Calculated properties

| Compound | Symmetry | Case | Method | Remark | Average band velocity magnitude at E_F [10⁵ m/s] |
|---|---|---|---|---|---|
| thallium monoselenide | #194 | NiAs-type input structure | DFT (r2SCAN) | doubtful | 7.303 |
| beta′-AuZn | - | - | DFT (PBEsol) | doubtful | 16.05 |